DFT results

r²SCAN+rVV10 predicts that an N atom (in F4H3MoN2; bonded to 2 H and N; donating an H bond to F) of the adsorbed product of the step N-MoF5* + N2H4 → N-MoF4(NHNH2)* + HF (earlier: MoF6 binds at N-H and loses F as HF) on β-Si3N4(0001) with 6.0 NH2 and 6.0 NH per nm² (coverage 0.67 per nm²) (remark: the product may have lower forms) has a shortest N-H bond distance of 1.01 angstrom, a length of the longest nitrogen–hydrogen bond of 1.02 angstrom, an interatomic distance between bonded N atoms of 1.38 angstrom, a hydrogen-bond distance from the donated H to the F acceptor of 1.94 angstrom and a perpendicular height above the outermost heavy atom of the adsorbate-free substrate of 4.0 angstrom.